{"compound": "C5 F12 Sr6 V5", "space_group": "P-4m2, no. 115", "method": "r2SCAN meta-GGA", "net spin moment [μ_B/atom]": 0.00}
{"compound": "hafnium rhenium hydride Hf2ReH", "space_group": "Immm, no. 71", "method": "rev-vdW-DF2", "net spin moment [μ_B/atom]": 0.00}
{"compound": "manganese cobalt germanide Mn3Co4Ge", "space_group": "I4/mmm, no. 139", "method": "r2SCAN meta-GGA", "net spin moment [μ_B/atom]": 1.63}
{"compound": "Ag3 Hg1 O4 P1", "space_group": "P1, no. 1", "method": "HSEsol", "net spin moment [μ_B/atom]": 0.00}
{"compound": "thallium gallium aluminum arsenide TlGaAl2As4", "space_group": "I-4, no. 82", "method": "r2SCAN+rVV10", "net spin moment [μ_B/atom]": 0.00}
{"compound": "CuGaO2 (copper gallium oxide)", "space_group": "I-4m2, no. 119", "method": "r2SCAN+U", "net spin moment [μ_B/atom]": 0.00}
{"compound": "As1 Nd1 Se1", "space_group": "Imm2, no. 44", "method": "r2SCAN+rVV10", "remark": "4f moments left out", "net spin moment [μ_B/atom]": 0.00}
{"compound": "F2 In1 O4 V1 Zn1", "space_group": "Pna21, no. 33", "method": "r2SCAN meta-GGA", "net spin moment [μ_B/atom]": 0.00}
{"compound": "lutetium carbide Lu4C3", "space_group": "I-43d, no. 220", "method": "r2SCAN meta-GGA", "net spin moment [μ_B/atom]": 0.00}
{"compound": "Y2Cu9Zn8 intermetallic", "space_group": "R-3m, no. 166", "method": "r2SCAN meta-GGA", "net spin moment [μ_B/atom]": 0.00}
{"compound": "cadmium manganese sulfide CdMnS2", "space_group": "P3m1, no. 156", "method": "r2SCAN meta-GGA", "net spin moment [μ_B/atom]": 0.00}
{"compound": "RhGa6 intermetallic", "space_group": "Ccce, no. 68", "method": "r2SCAN meta-GGA", "net spin moment [μ_B/atom]": 0.00}